DFT results

PBEsol run on HfZrCN (P4/mmm) finished: θ_D from elastic constants = 627.1 K
PBEsol run on ScAgCuZn (F-43m) finished: θ_D from elastic constants = 241.7 K